First-principles data

Q: What does r²SCAN+rVV10 give for the reaction H* + H* → H2(g) (recombinative desorption) at neighbouring atoms of two dimers in one row (Si-H and Si-H) on otherwise clean Si(001)-2×1, strained by +3.0% in its plane (2.51 nm² cell) (remark: this method missed its lab check on barriers; a bare dimer is flat rather than buckled in some state; on this stretched face a flat dimer may be lower)?
A: The reaction barrier is 2.27 eV and the Ea,rev (from adsorbed products) is 0.22 eV.

Task: estimate the ωB97M-V//r²SCAN+rVV10 result for the reaction O-Si(SiCl3)Cl2* + H2O → O-Si(SiCl3)Cl(OH)* + HCl (co-reactant's ligand exchange; following O-H* + Si2Cl6 → O-Si(SiCl3)Cl2* + HCl; the grafted Si is bonded to one O of the surface; SiCl3 = trichlorosilyl) on a-SiO₂ with 4.1 OH/nm² (1.45 nm² cell) (remark: r2SCAN+rVV10 missed its lab check on barriers; a higher saddle may lie on the way; one patch of a glass that a learned potential made).
Answer: transition-state energy relative to the adsorbed state 0.65 eV, TS energy vs. separated reactants 0.17 eV and Ea,rev (from adsorbed products) 0.63 eV